Computed values

WO(CH₃)₂F₂ + Al(CH₃)₃ → WO(CH₃)₃F + Al(CH₃)₂F (gas-phase ligand exchange) / transition-state theory with Eckart tunneling on ωB97M-V//ωB97X-D3(BJ) (remark: not checked against measurements; in ωB97M-V at 300 °C it's limited by collisions, so only an upper bound; overstated, as the saddle lies below the reactants) / log10 of the high-pressure-limit rate constant (cm³ molecule⁻¹ s⁻¹) at 100 °C -9.5 / log10 of the high-pressure-limit rate constant (cm³ molecule⁻¹ s⁻¹) at 200 °C -9.5 / log10 of the high-pressure-limit rate constant (cm³ molecule⁻¹ s⁻¹) at 300 °C -9.6 / log10 of the high-pressure-limit rate constant (cm³ molecule⁻¹ s⁻¹) at 400 °C -10.1
wurtzite GaN in P63mc, Li on Ga's site next to Sc on Ga's site, net spin 3 μB at charge +1 and 2 μB at charge 0 / DD-r2SCAN (remark: the same atoms are lower as another defect; the spin is unsure; from an extrapolated curve; such values missed their lab check) / lattice relaxation energy in charge state +1, starting from the relaxed structure of charge state 0 0.63 eV / Huang–Rhys factor in charge state +1, starting from the geometry of charge state 0 16
bixbyite In2O3 in Ia-3, Mg on In's site next to Ti on In's site, charge +1, spin 1/2, on the In site with 6 O at a mean 2.18 Å and the In site with 6 O at a mean 2.19 Å, about C1 symmetry, nucleus: Mg with 6 O at 2.07 to 2.48 Å, part of the defect, 2.48 Å from the atom with the most spin / HSE (remark: a lower, rearranged state exists) / CQ(²⁵Mg) 7.62 MHz / EFG asymmetry (Vxx − Vyy)/Vzz 0.44 / Voronoi spin population of the atom -0.002 electrons
α-cristobalite SiO₂(101) slab with 4.9 single Si–OH groups per square nanometer of surface, reaction In-O-H* + Zr(NMe2)4 → In-O-Zr(NMe2)3* + HNMe2 (next cycle's ligand exchange; following O-H* + InMe3 → O-InMe2* + CH4 and then O-InMe2* + H2O → O-InMe(OH)* + CH4 and then O-InMe(OH)* + H2O → O-In(OH)2* + CH4; the grafted In is bonded to one O and one OH of the surface), slab area 1.63 nm² per cell / r2SCAN+rVV10 (remark: the starting surface has a lower form) / TS bond length of the new H-N bond 1.50 Å / TS bond length of the new Zr-O bond 2.14 Å / saddle-point distance R(O···H) of the bond broken in the reaction 1.10 Å / saddle-point distance R(Zr···N) of the bond broken in the reaction 2.21 Å / lower limit for the imaginary reaction-coordinate frequency of the activated complex 549 1/cm
(001)-oriented polar orthorhombic Hf₀.₅Zr₀.₅O₂ (space group Pca2_1) between short-circuited titanium-terminated TiN(111) electrodes, 8 cation planes thick, ordered alloy, rock-salt TiN strained to fit the film, abrupt single-domain model, polarization counted from cubic fluorite, with 1/2 O removed and 1/2 F added for each outermost cation at its top interface, polarized toward the top interface, planes counted from the interface that the polarization points away from / r2SCAN+rVV10 (remark: not checked against measurements) / Fermi-level density of states of cation layer 1 0.21 per eV per cation / Fermi-level density of states of cation layer 2 0.011 per eV per cation / Fermi-level density of states of cation layer 3 0.0015 per eV per cation / Fermi-level density of states of cation layer 4 0.00020 per eV per cation / Fermi-level density of states of cation layer 5 0.00041 per eV per cation / Fermi-level density of states of cation layer 6 0.0050 per eV per cation
WH₃Cl₃ + BH₃ → WH₄Cl₂ + BH₂Cl (gas-phase ligand exchange) / ωB97X-D3(BJ) / W-H distance (new bond, first product) 1.67 Å / MBO(W–H) for the new bond in the first product 0.90 / Hirshfeld atomic charge of tungsten in product 1 0.42 e
4H-SiC, Si_C-Oᵢ, hexagonal C site, spin moment 1 μB in charge state -1 and 0 μB in charge state -2 / HSE (remark: one charge is never the lowest (negative U); such energies were too low in their lab check) / E_abs for electron photoemission to the conduction band from q = -2 (vertical) 1.53 eV / Eem for hole capture at q = -2 (vertical, if radiative) 1.61 eV / vertical photoionisation energy for hole release from charge state -1 3.09 eV
O vacancy near the interface of amorphous Al₂O₃ on monolayer MoS₂, d = 6.2 Å from interface 1 into a-Al₂O₃, local coordination 3 × Al / HSE06+D3(BJ) (remark: one site in one model; one charge is only metastable; a nearby site is lower; a lower state of another sort isn't counted; includes a wider rearrangement of the stack; not converged with the cell's size; a lower structure may be missing; this method missed its lab check) / thermodynamic transition level ε(+2/0) relative to the valence band maximum of amorphous Al₂O₃ 3.74 eV / thermodynamic transition level (+2/0), energy below the conduction band minimum of amorphous Al₂O₃ 1.69 eV
Nb in place of one Si atom 1.9 Å below the Si-terminated NbSi2(10-12) surface / RPBE on rescaled rev-vdW-DF2 geometries (remark: the same calculation in rev-vdW-DF2 missed its lab check on pure metals) / Nb_Si defect formation energy with chemical potentials from solid Nb and solid Si 1.61 eV / seg. energy (ref. like site at depth 4.1 Å, negative favors this site) -0.20 eV
wurtzite Al₀.₆₇Sc₀.₃₃N carrying Ti on the cation sublattice at 8.33% site occupancy and C on the anion sublattice at 8.33% site occupancy, σ = 0, Al₂₈Sc₁₆Ti₄C₄N₄₄ SQS (one configuration), homogeneous P reversal, wurtzite → h-BN-like → inverted wurtzite / r2SCAN+rVV10 (remark: this method missed its lab check; real films switch at far lower fields) / intrinsic coercive field from the maximum slope of the switching path, forward 9.7 MV/cm / intrinsic coercive field from the maximum slope of the switching path, backward 6.9 MV/cm
Al vacancy near the interface of pseudomorphic Al₀.₅Ga₀.₅N on GaN(0001), 3.5 Å into the Al0.5Ga0.5N from interface 2, the N face, (000-1), of GaN against Al0.5Ga0.5N, at a site bonded to 4 N, Fermi level at the VBM of GaN, against fcc Al / r²SCAN (remark: one site in one model; the defect moves or rebonds away from this site; not converged with the cell's size; not checked against measurements) / defect formation energy in charge state +4 10.12 eV / defect formation energy in charge state +3 9.51 eV
initially bare diamond(100), with symmetric dimers (2×1), then modified (added F: 2.0 per nm²), recoil ejection of F from the surface, outward normal impulse on an outermost fluorine atom bound to 1 surface carbon atom, 1.01 nm² simulation cell at 0 K / r2SCAN+rVV10 on r2SCAN geometries (remark: the same calculation in r2SCAN missed its lab check on differences between elements' cohesive energies) / unrelaxed removal energy of neutral F (all atoms fixed) 5.12 eV
entrance-channel complex for gas-phase formation of Mo(SiH₂I)I₃ from MoI₄ and SiH₂ by insertion, in the S = 1 spin state / PBE0-D3(BJ)//ωB97X-D3(BJ) (remark: not checked against measurements) / ΔH(298 K) relative to separated reactants -128.5 kJ/mol
wet-etch step in which HBr in water breaks the Ga-N bond of the GaN cluster model Ga(OH)₂(H₂O)-NHGa(OH)₂(H₂O), 3 additional explicit water molecules, 1 M preassociated etchant, incoming ligand binds to the metal first / PBE0-D3(BJ)/SMD//B3LYP-D4 (remark: this method missed its lab check; includes the metal's uptake of water; the metal may hold too few waters; forms with a further bridge, which can be much lower, were left out) / Gibbs free energy of the first transition state (Ga-Br bond formation) relative to the separated reactants at 25 °C -25.4 kJ/mol
H/Si(100)-(2×1) (two H per dimer, one on each atom), one impact of a neutral 15 eV Ar atom, incident along the surface normal, on a trajectory passing 1.92 Å from the Si atom 1.2 Å below the top and 0.14 Å from the Si atom 2.5 Å below the top, substrate at 0 K, depth measured down from the topmost host atom, negative above it / r2SCAN molecular dynamics (remark: one trajectory, not a mean) / change in potential energy ΔU at t = 499.3 fs 4.18 eV / change in potential energy ΔU at t = 541.1 fs 5.62 eV
amorphous Ga-Zn oxide (Ga:Zn = 1:1), H on metal at an O vacancy holding one H (charge +1) / HSE06 on r2SCAN geometries (remark: such values missed their lab check, which had only other elements; a learned potential made the glass; some sites include a lasting rearrangement of the glass) / mean abs(C_Q) for ²H over 24 sites 0.073 MHz / minimum magnitude of the ²H quadrupolar coupling constant C_Q over 24 sites 0.049 MHz / ²H C_Q magnitude (max. of 24 sites) 0.109 MHz / variability (1 SD) in the magnitude of the ²H QCC (C_Q) across 24 sites 0.014 MHz / mean magnitude of the nuclear quadrupole coupling constant C_Q of ²H over the 11 sites bonded to 1 Ga and 1 Zn 0.075 MHz / mean abs(C_Q) of ²H over 6 sites coordinated by 2 Zn 0.076 MHz
alpha-Al₂O₃, La_Al-V_O, total spin moment of 0 μB in the +2 charge state and 1 μB in the +1 charge state, with a metastable structure in the +2 charge state / r²SCAN (remark: such barriers missed their lab check, and real ones can be far lower) / classical barrier for electron capture at charge state +2 (configuration-coordinate diagram) 1.36 eV / Marcus barrier for conduction-band electron capture by the +2 charge state 1.23 eV / classical h⁺ capture barrier (CCD curve crossing, q_initial = +1) 0.54 eV / Marcus barrier height for hole trapping at the defect with charge +1 0.48 eV
CH₃CH₂OH* → CH₃CH₂O* + H* on Mo(110) already carrying 8.9 × 10¹⁴ Cl adatoms/cm², cell cross-section 1.12 nm^2 / RPBE//rev-vdW-DF2 (remark: the reactant is unbound in this method, so this means little) / forward barrier Ea,fwd, referenced to the adsorbed reactant 1.71 eV
Si (Fd-3m) with Cd on 0.781% of the Si sites (3.9×10²⁰ cm⁻³), periodic array of neutral dopants, at the undoped r2SCAN lattice, no spin-orbit coupling / r²SCAN (remark: not checked against measurements; its carriers are neither clearly free nor bound; the valence band edge is ill-defined) / calculated average position of the spin-majority impurity-derived gap band with respect to the valence band top 0.10 eV / calculated E_min − E_VBM for the majority-spin impurity band in the gap 0.04 eV / calculated E_top − E_VBM of the majority-spin in-gap impurity band 0.24 eV / electron occupancy of the in-gap impurity band in the majority-spin channel 89 % / Cd site-projected character of the majority-spin impurity band (IB) within the bandgap 13 % / percentage of the dopant-induced majority-spin band in the gap residing on the atoms next to cadmium 23 %
the gas-phase dissociative electron attachment e⁻ + CrCp(CO)2(NO) → Cr(CO)2(NO) + Cp⁻ / B2GP-PLYP-D3(BJ)//ωB97X-D3(BJ) (remark: not checked against measurements; the double hybrid and the other functionals disagree) / thermochemical threshold Eth(0 K) 4.85 eV
reaction SiH₂Cl₂* → SiHCl₂* + H* on Ni-terminated δ-Ni₂Si(100) (axes b < a < c) precovered with 13.4 Si per nm², cell cross-section 1.05 nm^2 / rev-vdW-DF2 (remark: not checked against measurements; the surface itself rearranges) / ΔE of reaction with adsorbates at infinite separation -1.34 eV
bilayer of GaSe-type GaInS2 (S-Ga-In-S from the bottom) midway between AbbA BaaB and AbbA CbbC stacking, stacking order: bottom → top, anions: uppercase / DFT-LDA (remark: not checked against measurements) / energy difference from the AbbA BaaB stacking 15.88 meV per unit cell / vertical distance between the nearest atomic planes of adjacent layers 3.054 Å / potential step ΔV (upper minus lower vacuum) -731.2 mV
amorphous indium gallium zinc oxide with an atomic ratio of In:Ga:Zn = 1:3:2, Ga atom (bonded to 4 O; 3.93 Å from the defect) at an O vacancy holding one H (charge -1; as H on metal; the missing O was bonded to 2 Ga and 2 Zn; nearest metals Ga at 1.8 Å, Zn at 2.2 Å, Ga at 2.4 Å, Zn at 3.3 Å and Ga at 3.6 Å) / HSE06 on r2SCAN geometries (remark: such values missed their lab check; a learned potential made the glass; metals trap two of the electrons, and in HSE06 such forms are almost never as stable as charge +1) / ⁷¹Ga C_Q 5.7 MHz
Si3N4, recoiling N atom, β-Si3N4 structure, on a threefold axis, bonded to 3 Si, 182-atom cell at 0 K, kicked about 3° off [10-10], 6° from pointing at a bonded neighbour, on a line that passes 0.2 Å from the Si atom 1.7 Å ahead, one trajectory after a recoil of 46.9 eV / r2SCAN molecular dynamics / kinetic energy of the primary knock-on atom at 2.66 fs 27.79 eV / kinetic energy of the primary knock-on atom at 3.6 fs 10.38 eV / kinetic energy of the primary knock-on atom at 5.36 fs 3.35 eV / kinetic energy of the primary knock-on atom at 8.2 fs 10.08 eV / kinetic energy of the primary knock-on atom at 12.1 fs 8.81 eV / kinetic energy of the primary knock-on atom at 17.09 fs 5.99 eV
pristine Cu(100), N atom (in C2H6N; bonded to 2 C, and to 2 Cu of the surface) of the adsorbed product of the step Ti(NMe2)4 → Ti(NMe2)3* + NMe2*, adsorbate coverage of 0.99 per nm² / r2SCAN on r2SCAN+rVV10 geometries (remark: the product may have lower forms) / N Bader charge (ground state) -1.14 e / final-state partial charge on N from Bader analysis, including the charge of the core hole -1.15 e / adsorbate's uptake of Bader electrons in response to core ionisation (overstates the charge transfer) 0.63
A-La₂O₃, Hf_La-Oᵢ, charge +1, at a 6-fold site of O, C1 symmetry, local vibrational mode: the only one found about its light atoms, mainly a stretch of O-O / r²SCAN (remark: its lab check passed, but had no case like this) / Δω_harm (¹⁶O → ¹⁸O at the defect O) -26.6 1/cm / harmonic mode shift Δν upon ¹⁸O labeling of one ¹⁶O site 1.46 Å away from the defect O -24.5 1/cm
BP in F4̄3m, under (111)[112̄] shear, all other stress components relaxed / GGA-PBEsol (remark: not checked against measurements; another distortion may set in much earlier) / γ_eng at τ_peak 49 %
GaP, Zn_Ga-V_P, charge +1, spin 1/2, about C3v symmetry, nucleus: P with 4 Ga at 2.32 to 2.39 Å, 2.32 Å from the atom with the most spin, mean of 3 alike / HSE (remark: this charge is never the stable one) / Voronoi spin population of the atom 0.023 electrons / PAW-sphere s spin population of the atom 0.001 electrons / p-orbital spin population in the atom's PAW sphere 0.009 electrons / Nd↑ − Nd↓ in the atom's PAW sphere 0.002 electrons
aqueous Si–Ge oxidation reaction between H₂SO₅ and the Si(GeH₃)₂(OH)–GeH₃ molecular cluster model of SiGe, microsolvated by 3 additional waters, 1 M etchant with its components preassociated, oxidation via a stepwise route / LC-ωPBE-D3(BJ)/SMD//B3LYP-D4 (remark: this method missed its lab check; the change with temperature is unreliable; ωB97M-V's barriers for Ge and SiGe are far above those from measured etch rates) / log10 of the Eyring rate constant per bond (s⁻¹) at 80 °C and 1 M preassociated etchant -2.5 / log10 of the Eyring rate constant per bond (s⁻¹) at 130 °C and 1 M preassociated etchant -1.7
fully strained Si₀.₅Ge₀.₅ on Si(001), Si atom (bonded to 4 Si at 2.35 to 2.62 Å; 2.1 Å from the defect's centre; 0.7 Å into the Si from the interface) at a Si vacancy (charge -2; 2.0 Å into the Si from the interface) in a stack / HSE (remark: one small model of the interface) / ground-state Si partial charge from intrinsic atomic orbitals -0.09 e
W in Im3̄m, ordered alloy with Bi substituting for 1 of 16 W atoms, neutral W₁₅Bi supercell, space group Pm-3m, uniaxial tension along [100], transverse stresses relaxed / r²SCAN / true stress in tension at 15% strain 23.2 GPa / true stress in tension at 17.5% strain 23.0 GPa / true stress in tension at 20% strain 20.4 GPa
surface-bound cyclo-CH₂CH₂CH₂CH₂CH₂ on Si-terminated, (210)-oriented HfSi (unit cell with b < c < a) / rev-vdW-DF2 (remark: this method missed its lab check on binding energies) / harmonic free energy of adsorption at 10 Pa and 200 °C 0.63 eV / harmonic free energy of adsorption at 10 Pa and 300 °C 0.87 eV / harmonic free energy of adsorption at 10 Pa and 400 °C 1.11 eV